DFT results

compound	symmetry	theory	result
BaCu2Al	P63/mmc	r2SCAN meta-GGA	density of states at the Fermi level 0.49 per eV per atom
MgInCrO4	P4_122	r2SCAN+U	principal component of the electric field gradient at the magnesium site 0.13 ×10²¹ V/m²; asymmetry parameter of the electric field gradient at Mg 0.10; magnitude of the Mg quadrupole coupling constant 0.624 MHz; highest-frequency Mg NQR line 0.187 MHz; principal component of the electric field gradient at the indium site -4.55 ×10²¹ V/m²; asymmetry parameter of the electric field gradient at In 0.35
Y2Si	P-62m	r2SCAN meta-GGA	σ_abs/V for a small spherical nanoparticle in water at λ = 400–700 nm 15 μm²/μm³; σ_abs/V for a small spherical nanoparticle in water at λ = 700–1350 nm 3.9 μm²/μm³
Rb2Ca2US6	C2/m	HSE06 hybrid DFT	theoretical VBM–CBM gap 2.5 eV
HfZrSi2	Pmc2_1	r2SCAN meta-GGA	shear modulus 101 GPa; elastic modulus 249 GPa; lateral contraction ratio ν 0.23; mass density 7.82 g/cm³; incompressibility K 154 GPa; A^U 0.35
In4Te3Se	P2/c	r2SCAN+rVV10	stiffness matrix element C44 20.5 GPa; stiffness matrix element C55 17.9 GPa; stiffness matrix element C66 16.7 GPa; stiffness matrix element C15 -2.8 GPa; stiffness matrix element C25 2.6 GPa; stiffness matrix element C35 1.4 GPa
ZnInBrCl2	P21/m	r2SCAN+rVV10 shifted to the HSE06 gap	optical absorption edge at 1 μm⁻¹ (direct transitions only) 3.83 eV; theoretical absorption onset relative to the band gap 0.02 eV; optical absorption edge at 10 μm⁻¹ (direct transitions only) 4.02 eV; 589 nm absorption coefficient due to k-conserving transitions 0.00 per μm; ideal solar conversion efficiency of a 0.5 micron thick PV cell without phonon-assisted absorption 0.2 %
La2TaIr3Si4	P-4m2	r2SCAN meta-GGA	CIE L* 74; color coordinate a* 4; b* value 1; CIE 1976 a,b chroma 4
Cs2GeP2	Ibam	r2SCAN+rVV10	mean atomic volume 34 A^3/atom
Ba3Au3Zn	C2/m	r2SCAN meta-GGA	free-carrier plasma frequency 2.47 eV; r.m.s. Fermi speed 3.35 ×10⁵ m/s; ρλ 30.4 ×10⁻¹⁶ Ω m²; ħω_p,min 2.07 eV; plasma frequency along the direction where it is highest 2.88 eV; ρλ along the most favorable axis 24.0 ×10⁻¹⁶ Ω m²
Ni3Ir	Pm-3m	r2SCAN meta-GGA	mean Bader effective charge Q_B of Ni 0.19 e; mean Bader effective charge Q_B of Ir -0.56 e
In3TaO7	P-1	r2SCAN meta-GGA	effective mass of electrons 0.30 m₀